Calculated properties

Calculations on amorphous Si54Y25B13Al8 oxide with r2SCAN meta-GGA (remark: a learned potential made the glass) yield a static dielectric constant of 7.38.
With r2SCAN+rVV10, we obtain for Sn$_{0.8}$In$_{0.2}$O$_{1.9}$ glass (remark: a learned potential made the glass) a density of 6.541 g/cm³, a Young's modulus of 115 GPa, a mean coordination of the cations of 5.86, a mean bond length of 2.085 Å and a formation energy of -1.73 eV/atom.